[r2SCAN+U] MnPd3O6 in Cmmm, #65: crystal density = 6.99 g/cm3, decomposition energy ΔE_d (compound minus competing phases) = 13 meV atom⁻¹
[revTPSS] Ta3Ru4Cu in Pmmm, #47: crystal density = 14.18 g/cm3, electronic density of states at the Fermi level N(E_F) = 0.36 per eV per atom
[DFT (r2SCAN)] ThMnSi2 in Cmcm, #63: crystal density = 7.72 g/cm3, decomposition energy ΔE_d (compound minus competing phases) = 5 meV atom⁻¹, cohesive energy per atom = 5.25 eV atom⁻¹, electronic density of states at the Fermi level N(E_F) = 0.60 per eV per atom
[DFT (r2SCAN)] Mg2ZnBN3 in P63/mmc, #194: crystal density = 3.28 g/cm3, decomposition energy ΔE_d (compound minus competing phases) = 6 meV atom⁻¹, cohesive energy per atom = 4.50 eV atom⁻¹